Compound & Symmetry & Case & Theory & Result \\
\hline
Mg2ZnN2(0001) slab & R-3m, #166 & - & r2SCAN & surface energy γ 1.0 J m⁻² \\
ZnAl2SiN4 & Pmn2_1, #31 & temperature: 300 & r2SCAN & largest eigenvalue of κ_lat (r2SCAN, phonon BTE, T = 300 K) 77.17 W/(m K); directionally averaged lattice thermal conductivity κl at room temperature for a monoisotopic composition (Peierls–Boltzmann equation, r2SCAN) 72.45 W/(m K); Γ_4ph/Γ_total of heat-carrying phonons at room temperature (r2SCAN, BTE) 2.6 %; phonon MFP at 50% of cumulative κL at room temperature from the Boltzmann transport equation with r2SCAN 616.2 nm; lattice thermal conductivity along the a axis at room temperature from the Boltzmann transport equation with r2SCAN 71.20 W/(m K); b-axis lattice thermal conductivity at room temperature from the Boltzmann transport equation with r2SCAN 61.23 W/(m K) \\
Cs2(NO3)(N3) & R3m, #160 & - & HSE06 & computed minimum direct energy gap 4.39 eV; computed Eg (with SOC) 4.31 eV \\
Mg2PtAg & Fm-3m & dilute Cu solute & r²SCAN+rVV10 & solution energy of Cu relative to its pure element 0.13 eV; heat of solution of copper at its solubility limit 0.15 eV; volume change per Cu solute atom -4.7 Å³ \\
rock salt SnAs & Fm-3m, #225 & - & r2SCAN & calculated density 6.76 g/cm3; cohesive energy 3.09 eV atom⁻¹; total DOS at the Fermi energy 0.307 per eV per atom \\
cubic PrH2 & - & - & PBEsol & energy to promote an f electron to empty band states (Hubbard-I limit) 3.8 eV \\
Sr3Al2O6 & P2_1/c, #14 & - & HSE06 & net spin moment 0.0 Bohr magnetons per atom \\
Ta6PtAl(321) slab & Pm-3, #200 & - & r2SCAN & surface energy γ 2.7 J m⁻² \\